DFT results

bare TiO2(110) in the rutile structure, ordered monolayer of the thiol C11H22S (R-SH → RS* + H*, R = undec-10-enyl, H* on a surface anion), molecules packed at 3.49 per nm², 2 to a cell by BEEF-vdW on rev-vdW-DF2 geometries (remark: not checked against measurements; sensitive to the slab's thickness; protons moved, so the layer isn't quite the equation's product) -> energy change per molecule on reaction of the gas with the uncoated surface (negative if energy is released) -1.18 eV
bare Al(111) substrate, ordered monolayer of the alcohol C4H10O (R-OH → RO* + ½ H2, R = butyl), molecules packed at 4.84 per nm², 1 to a cell by rev-vdW-DF2 (remark: not checked against measurements; a thicker slab binds a little more weakly) -> energy change per molecule on reaction of the gas with the uncoated surface (negative if energy is released) -1.39 eV, area-normalised energy of reaction between the uncoated substrate and the vapour (negative when exothermic) -6.7 eV/nm²
hydroxylated wurtzite ZnO(0001), with 5.6 bridging OH per nm², ordered monolayer of the aminosilane C8H21NSi (O-H* + R-SiMe2(NMe2) → O-SiMe2R* + HNMe2, R = butyl), 2.77 molecules per nm², 1 per cell by BEEF-vdW on rev-vdW-DF2 geometries (remark: not checked against measurements; the polar slab has an unscreened field) -> energy change per molecule on reaction of the gas with the uncoated surface (negative if energy is released) -1.04 eV
bare SnO2(110) in the rutile structure, ordered monolayer of the carboxylic acid C12H22O2 (R-COOH → RCOO* + H*, R = undec-10-enyl, H* on a surface anion), molecules packed at 3.11 per nm², 2 to a cell by BEEF-vdW on rev-vdW-DF2 geometries (remark: not checked against measurements; sensitive to the slab's thickness) -> energy change per molecule on reaction of the gas with the uncoated surface (negative if energy is released) -2.74 eV
bare α-Al2O3(1-102), ordered monolayer of the carboxylic acid C5H10O2 (R-COOH → RCOO* + H*, R = butyl, H* on a surface anion), 2.74 molecules per nm², 2 per cell by rev-vdW-DF2 (remark: not checked against measurements) -> energy change per molecule on reaction of the gas with the uncoated surface (negative if energy is released) -3.20 eV, area-normalised energy of reaction between the uncoated substrate and the vapour (negative when exothermic) -8.8 eV/nm²
bare (10-10)-oriented AlN surface, ordered monolayer of the carboxylic acid C13H26O2 (R-COOH → RCOO* + H*, R = dodecyl, H* on a surface anion), molecules packed at 3.24 per nm², 1 to a cell by r²SCAN+rVV10 on rev-vdW-DF2 geometries (remark: not checked against measurements) -> energy change per molecule on reaction of the gas with the uncoated surface (negative if energy is released) -5.71 eV
bare Pd(111) substrate, ordered monolayer of the amine C12H27N (R-NH2 → RNH2*, R = dodecyl), molecules packed at 3.81 per nm², 1 to a cell by BEEF-vdW on rev-vdW-DF2 geometries (remark: not checked against measurements; r2SCAN+rVV10's magnetism here may be an artefact) -> energy change per molecule on reaction of the gas with the uncoated surface (negative if energy is released) -1.32 eV, substrate work function before coating 5.48 eV
bare Au(111), ordered monolayer of the phosphonic acid C18H39O3P (R-PO(OH)2 → RPO3* + H2, R = octadecyl), 3.92 molecules per nm², 2 per cell by r²SCAN+rVV10 on rev-vdW-DF2 geometries (remark: not checked against measurements; without the herringbone reconstruction) -> energy change per molecule on reaction of the gas with the uncoated surface (negative if energy is released) -0.25 eV, substrate work function before coating 5.30 eV
bare (110)-oriented NiAl surface, ordered monolayer of the thiol C10H5F17S (R-SH → RS* + ½ H2, R = 1H,1H,2H,2H-perfluorodecyl), molecules packed at 3.46 per nm², 2 to a cell by r²SCAN+rVV10 on rev-vdW-DF2 geometries (remark: not checked against measurements) -> energy change per molecule on reaction of the gas with the uncoated surface (negative if energy is released) -2.10 eV, substrate work function before coating 4.87 eV
bare WC(0001), ending in W, ordered monolayer of the amine C12H27N (R-NH2 → RNH2*, R = dodecyl), molecules packed at 4.55 per nm², 1 to a cell by r²SCAN+rVV10 on rev-vdW-DF2 geometries (remark: not checked against measurements) -> energy change per molecule on reaction of the gas with the uncoated surface (negative if energy is released) -2.13 eV, substrate work function before coating 5.15 eV
hydroxylated monoclinic HfO2(-111), with 2.3 terminal OH and 2.3 bridging OH per nm², ordered monolayer of the aminosilane C16H37NSi (O-H* + R-SiMe2(NMe2) → O-SiMe2R* + HNMe2, R = dodecyl), 2.29 molecules per nm², 1 per cell by rev-vdW-DF2 (remark: not checked against measurements) -> energy change per molecule on reaction of the gas with the uncoated surface (negative if energy is released) -1.81 eV, area-normalised energy of reaction between the uncoated substrate and the vapour (negative when exothermic) -4.2 eV/nm²
bare Ru(0001), ordered monolayer of the thiol C6HF5S (R-SH → RS* + ½ H2, R = pentafluorophenyl), 2.65 molecules per nm², 1 per cell by optB88-vdW on rev-vdW-DF2 geometries (remark: not checked against measurements; a ring has leant over, and binds through its carbons) -> energy change per molecule on reaction of the gas with the uncoated surface (negative if energy is released) -2.71 eV